Computed values

At the r2SCAN+rVV10 level, the (010) surface of AgSn2Sb3 (Cc) (ending in half a plane of Sn2Sb2 over AgSnSb2) shows a directionally averaged tensile surface stress of 1.1 N/m.

According to DFT-r2SCAN, the (100) surface of Ba4Cu2O7 (P21/c) (ending in Ba2O2 over Cu2O3) has a directionally averaged tensile surface stress of 1.8 N/m.